Calculated properties

[r²SCAN+U, with PBEsol+U's ε∞] Cu₆DyNaO₈ in Pm-3: maximum phonon frequency ω_max at Γ (with NAC) = 577 cm⁻¹
[r²SCAN, with HSE06's ε∞] HfMgGd₂O₆ in P2₁/c: maximum phonon frequency ω_max at Γ (with NAC) = 689 cm⁻¹